| Formula | Symmetry | System | Method | Theoretical band-gap energy [eV] |
|---|---|---|---|---|
| Fe2Co3Ni2 (100) surface | C2/m, #12 | 3.8 Å film | HSE06 | 0.00 |
| Pb6S5 (110) surface | C2/m, #12 | 11.8 Å film | PBEsol | 0.00 |
| Y6Al2N (111) surface | Fm-3m, #225 | 11.0 Å film | HSE06 | 0.00 |
| KC2N2Br | C2/m | - | DSH | 9.24 |
| CoI3 | C2/m, #12 | sheet, 3 layers | rVV10 | 0.62 |
| Ca3Pd4Sn2 (010) surface | C2/m, #12 | 6.8 Å film | HSE06 | 0.00 |
| Ba2Y2Bi2S | I4/mmm, #139 | - | HSE12s | 0.00 |
| Ag2CuSbSe4 (100) surface | I-42m, #121 | 11.5 Å film | r2SCAN | 0.00 |
| Sc7Ge2Te2 (010) surface | Imm2, #44 | 6.9 Å film | r2SCAN | 0.00 |
| CoNi | Pnma, #62 | - | r²SCAN+rVV10 | 0.00 |
| PtAuAg2 (010) surface | C2/m, #12 | 5.6 Å film | r2SCAN | 0.00 |
| MgSn4ZnO6 | Cm | sheet, 2 layers | HSE06+D3 | 2.06 |
| ordered Ta2W2.5Mo0.5 | P4/mmm, #123 | - | r2SCAN | 0.00 |
| Ba5ZnIn2 | - | (010) film, about 7 Å thick (on the ordered crystal's own axes), with La for the outermost Ba | MS0 | 0.00 |
| TiPtSO3 | Cm | - | HSE06 | 0.00 |
| AlGa2S3 | Cm, #8 | - | LDA | 1.61 |